A two-dimensional structure of TiSnF$_{8}$ was studied in LAK, where its calculated smallest direct gap equals 4.470 eV.